First-principles data

According to scalar-relativistic PBE0, the germanium–molybdenum neutral-atom pair in isolation (lowest electronic state found, classical scattering by the repulsive part of the potential, by centre-of-mass energy) (remark: not checked against measurements) has a transport cross section at 100 eV of 4.38 Å², a transport cross section at 300 eV of 2.71 Å², a transport cross section at 1000 eV of 1.46 Å² and a transport cross section at 3000 eV of 0.790 Å². At the scalar-relativistic MP2 level, the strontium–cesium neutral-atom pair in isolation (lowest electronic state found, classical scattering by the repulsive part of the potential, by centre-of-mass energy) (remark: not checked against measurements; less sure, as one determinant describes the pair poorly) shows a transport cross section at 3000 eV of 1.01 Å². According to scalar-relativistic PBE0, an isolated pair of neutral Br and Re atoms (lowest electronic state found, classical scattering by the repulsive part of the potential, by centre-of-mass energy) (remark: not checked against measurements) has a transport cross section at 100 eV of 4.89 Å², a transport cross section at 300 eV of 3.16 Å², a transport cross section at 1000 eV of 1.78 Å² and a transport cross section at 3000 eV of 0.989 Å². At the scalar-relativistic r2SCAN level, the potassium–cobalt neutral-atom pair in isolation (lowest electronic state found, classical scattering by the repulsive part of the potential, by centre-of-mass energy) (remark: not checked against measurements) shows a transport cross section at 100 eV of 2.98 Å², a transport cross section at 300 eV of 1.80 Å², a transport cross section at 1000 eV of 0.974 Å² and a transport cross section at 3000 eV of 0.470 Å². At the scalar-relativistic Hartree-Fock level, the potassium–manganese neutral-atom pair in isolation (lowest electronic state found, classical scattering by the repulsive part of the potential, by centre-of-mass energy) (remark: not checked against measurements) shows a transport cross section at 100 eV of 3.41 Å², a transport cross section at 300 eV of 1.88 Å², a transport cross section at 1000 eV of 0.966 Å² and a transport cross section at 3000 eV of 0.454 Å². According to scalar-relativistic LDA, an isolated pair of neutral Br and Sr atoms (lowest electronic state found, classical scattering by the repulsive part of the potential, by centre-of-mass energy) (remark: not checked against measurements) has a transport cross section at 100 eV of 4.92 Å², a transport cross section at 300 eV of 2.92 Å², a transport cross section at 1000 eV of 1.51 Å² and a transport cross section at 3000 eV of 0.796 Å². According to scalar-relativistic CCSD(T), an isolated pair of neutral O and Hf atoms (lowest electronic state found, classical scattering by the repulsive part of the potential, by centre-of-mass energy) (remark: not checked against measurements) has a transport cross section at 100 eV of 2.70 Å², a transport cross section at 300 eV of 1.70 Å², a transport cross section at 1000 eV of 0.899 Å² and a transport cross section at 3000 eV of 0.438 Å². According to scalar-relativistic ωB97M-V, the indium–rhenium neutral-atom pair in isolation (lowest electronic state found, classical scattering by the repulsive part of the potential, by centre-of-mass energy) (remark: not checked against measurements) has a transport cross section at 100 eV of 5.55 Å², a transport cross section at 300 eV of 3.57 Å², a transport cross section at 1000 eV of 2.06 Å² and a transport cross section at 3000 eV of 1.17 Å². At the scalar-relativistic r2SCAN level, the zinc–molybdenum neutral-atom pair in isolation (lowest electronic state found, classical scattering by the repulsive part of the potential, by centre-of-mass energy) (remark: not checked against measurements) shows a transport cross section at 100 eV of 4.14 Å², a transport cross section at 300 eV of 2.55 Å², a transport cross section at 1000 eV of 1.41 Å² and a transport cross section at 3000 eV of 0.763 Å². According to scalar-relativistic ωB97M-V, an isolated neutral Pt–Pt atom pair (lowest electronic state found, classical scattering by the repulsive part of the potential, by centre-of-mass energy) (remark: not checked against measurements) has a transport cross section at 100 eV of 5.57 Å², a transport cross section at 300 eV of 3.76 Å², a transport cross section at 1000 eV of 2.28 Å² and a transport cross section at 3000 eV of 1.34 Å². At the scalar-relativistic CCSD(T) level, the neon–cobalt neutral-atom pair in isolation (lowest electronic state found, classical scattering by the repulsive part of the potential, by centre-of-mass energy) (remark: not checked against measurements; less sure, as one determinant describes the pair poorly) shows a transport cross section at 100 eV of 2.53 Å², a transport cross section at 300 eV of 1.41 Å², a transport cross section at 1000 eV of 0.668 Å² and a transport cross section at 3000 eV of 0.308 Å². At the scalar-relativistic ωB97M-V level, an isolated pair of neutral N and Br atoms (lowest electronic state found, classical scattering by the repulsive part of the potential, by centre-of-mass energy) (remark: not checked against measurements) shows a transport cross section at 100 eV of 2.52 Å², a transport cross section at 300 eV of 1.47 Å², a transport cross section at 1000 eV of 0.669 Å² and a transport cross section at 3000 eV of 0.292 Å².